crystal, symmetry, system, theory, remark, cleavage energy Ecl [J m⁻²]
AgP2VS6, P2/c, "ultrathin sheet, 2-layer stack", rVV10, not the ground state, 0.36
HfTaS2Se2, C2/m, "ultrathin sheet, 2-layer stack", rVV10, -, 0.45
AgHS, Aem2, "ultrathin sheet, number of layers: 1", HSE06+D3, -, 0.33
bismuth diselenide, C2/m, "ultrathin sheet, 2-layer stack", SevenNet-0+D3(BJ) (machine-learned potential), -, 0.67
Tl2ZrBr6, R-3, "ultrathin sheet, 3-layer stack", rVV10, -, 0.32
SnGeSSe3, P21/m, "sheet, 1 layer", r2SCAN+D3(BJ)-ATM, -, 0.24
SrBi2O4, R-3m, "ultrathin sheet, 2-layer stack", rVV10, -, 0.39
PdSnSe4, C2/m, "ultrathin sheet, 4-layer stack", rVV10, -, 0.53
CaSn2S5, Pmmn, "sheet, 1 layer", rVV10, -, 0.30
Hf3TaSe8, P2/m, "ultrathin sheet, number of layers: 1", r2SCAN+D3(BJ), -, 0.37
Hf2Ti2Se7Te, Pm, "ultrathin sheet, number of layers: 1", rVV10, -, 0.41
Pt5Se9Te, Cm, "ultrathin sheet, 2-layer stack", r2SCAN+D3(BJ), -, 0.47
Li2RuBr6, P-31m, "ultrathin sheet, number of layers: 1", rVV10, -, 0.28
CrSeI, P21/m, "ultrathin sheet, number of layers: 1", rVV10, -, 0.32
LiCN4H2O, P-1, "ultrathin sheet, 2-layer stack", rVV10, -, 0.75
Hf3VS4Se4, Pm, "ultrathin sheet, number of layers: 1", rVV10, -, 0.41
CaMgSbI, R-3m, "ultrathin sheet, number of layers: 1", MACE-MPA-0+D3(BJ) (machine-learned potential), -, 0.17
Sn3Ge2Se10, C2/m, "ultrathin sheet, number of layers: 1", rVV10, -, 0.40
TiSn4S5Se5, Cm, "sheet, 1 layer", r2SCAN+D3(BJ), -, 0.30
Sn2S3Se, C2/m, "ultrathin sheet, 2-layer stack", HSE06+D3, -, 0.21
InAlTe3, R3m, "ultrathin sheet, 2-layer stack", vdW-DF3-opt1, -, 0.41
GaAlSeS, P-3m1, "ultrathin sheet, 2-layer stack", HSE06+D3, -, 0.19
epsilon-InSe, P-6m2, "sheet, 3 layers", CHGNet 0.3.0+D3(BJ) (machine-learned potential), -, 0.38
CaO4Cl2, Ccce, "sheet, 2 layers", PET-MAD-S 1.6+D3(BJ) (machine-learned potential), -, 0.40
Ge3Te4, R-3m, "ultrathin sheet, 2-layer stack", rVV10, doubtful, 0.49
Na2HfI6, R-3, "ultrathin sheet, 3-layer stack", rev-vdW-DF2, -, 0.18
tantalum(IV) selenide, Cmce, "ultrathin sheet, number of layers: 1", rVV10, -, 0.45
α-bismuth(III) telluride, -, "ultrathin sheet, 3-layer stack", SevenNet-0+D3(BJ) (machine-learned potential), -, 0.42
germanium monotelluride, P212121, "ultrathin sheet, 2-layer stack", r2SCAN+rVV10, -, 0.30
NbTeSeI2, C2/m, "sheet, 2 layers", r2SCAN+D3(BJ), -, 0.27
Sb2AsSe2, C2/m, "ultrathin sheet, number of layers: 1", rVV10, -, 0.56
HfPtS3Se, Pm, "sheet, 2 layers", HSE06+D3, -, 0.29